Simulation summary

crystal	space group	system	method	remark	result
wurtzite GaN	P63mc	F on N's site next to Li on Ga's site, charge +1, spin 1/2, about Cs symmetry	DD-PBE0 on HSE06 geometries	-	summed spin population Σρ(F) 0.00 electrons; summed spin population Σρ(Ga) -0.01 electrons; summed spin population Σρ(Li) 0.02 electrons; summed spin population Σρ(N) 0.99 electrons
MgZn₃Se₄	#215	C interstitial (Cᵢ), ordered alloy	DD-RSH-CAM	-	shortest C–Se bond length, q = +2 1.85 Å; shortest C–Se bond length, q = +1 1.92 Å; shortest C–Se bond length, q = 0 1.82 Å; shortest C–Se bond length, q = -1 1.89 Å; shortest C–Zn bond length, q = -2 1.95 Å
θ-Al₂O₃	#12	Mg at the Al position (Mg_Al), charge +1, spin 1, on the Al site with 6 O at a mean 1.93 Å, about Cs symmetry, nucleus: O with 3 Al at 1.77 to 1.87 Å, 2.62 Å from the atom with the most spin, mean of 2 alike	PBEsol on HSE06 geometries	-	¹⁷O Fermi contact term -3.77 MHz; axial component of the ¹⁷O hyperfine tensor, (A∥ − A_iso)/2 -6.11 MHz; electric quadrupole interaction constant eQV_zz/h of O-17 2.93 MHz; spin density integrated over the atom's Voronoi cell 0.077 electrons
non-crystalline In-Ga oxide of metal composition In:Ga = 1:1	-	O atom (bonded to 1 In and 2 Ga; 3.64 Å from the defect) at an O vacancy (charge +2; the missing O was bonded to 4 In; nearest metals In at 2.1 Å, In at 2.2 Å, In at 2.2 Å, In at 2.2 Å and Ga at 3.4 Å)	HSE06 on r2SCAN geometries	such values missed their lab check; a learned potential made the glass	¹⁷O C_Q 3.91 MHz
H₂O₂-mediated In-N cleavage of cluster InF₂(H₂O)-NHIn(OH)₂(H₂O) (modelling InN) in aqueous solution, O-O bond kept	-	1 M etchant, 3 more waters treated explicitly, bond from the metal to the incoming group forms first	B3LYP-D4/C-PCM	this method missed its lab check; the metal has fewer neighbors than in many solids, so may react far more easily than its film; the metal may hold too few waters; ωB97M-V's barriers on metals are below measured ones; forms with a further bridge, which can be much lower, were left out	free energy rise between the two structures that determine the ωB97M-V barrier (25 °C) 66.2 kJ mol⁻¹
non-crystalline In-Zn oxide of metal composition In:Zn = 1:2	-	In atom (bonded to 5 O; to 4 O without the defect; 2.99 Å from the defect) at an O vacancy (charge 0; the missing O was bonded to 1 In and 3 Zn; nearest metals Zn at 1.7 Å, Zn at 1.8 Å, In at 2.2 Å, Zn at 2.7 Å and In at 3.0 Å)	HSE06 on r2SCAN geometries	such values missed their lab check, which had only other elements; a learned potential made the glass; it may ionize in a larger cell; includes a lasting rearrangement of the glass	¹¹⁵In NQCC (C_Q) -304 MHz
the first transition state in the aqueous cleavage of the Si-O bond of Si-OH at a corner of the cube Si8O12, whose other corners bear H (a cluster model of SiO2) by water (helped by H3PO4)	-	3 further explicit waters, etchant at 1 mol/L, associative path; at this point: Si-O forms and 2 H transfers	ωB97M-V/SMD//B3LYP-D4	-	Wiberg bond order (WBO) of the silicon–oxygen bond to the leaving group 0.55; IAO charge on the central Si atom 1.90 e; IAO atomic charge on the departing O atom -0.70 e; Si-O Wiberg bond order (forming bond) 0.51
amorphous Ga-Zn oxide (Ga:Zn = 2:1)	-	O atom (bonded to 2 Ga and 1 Zn; to 3 Ga and 1 Zn without the defect; 2.83 Å from the defect) at interstitial H (charge -1; as a hydroxyl; nearest metals Zn at 2.3 Å, Ga at 2.4 Å, Ga at 2.5 Å, Ga at 2.7 Å and Ga at 2.8 Å)	r²SCAN	not checked against measurements; a learned potential made the glass; metals trap two of the electrons; includes a lasting rearrangement of the glass; without the cell's charged background, about 0.2 eV higher per unit of positive charge; with the core hole its sign may differ	initial-state O 1s core-level binding energy shift relative to the O average in the defect-free film -0.61 eV; O 1s BE shift (initial state only, same atom, defective minus pristine) -0.63 eV